Simulation summary

## tetragonal Gd2Cu2O2TeS (space group P4mm, #99)
r2SCAN meta-GGA results
hole effective mass in the ab plane: 0.44 m_e
m*h,∥c: 3.4 m_e

## monoclinic K2NbCl4F2 (space group C2/m, #12)
r2SCAN+rVV10 results
average volume per atom: 23.3 Å³/atom

## tetragonal Nb4FeSi (space group P4/mcc, #124)
r2SCAN meta-GGA results
formation energy: -0.26 eV/atom

## La3Ta2N5S2 (space group I4/mmm)
r2SCAN meta-GGA results
band-gap shift per unit pressure: 4.2 meV/GPa
computed band-gap deformation potential dE_g/d ln V: -0.60 eV
computed rate of change of the minimum vertical gap with the natural logarithm of volume: 1.16 eV
K: 143 GPa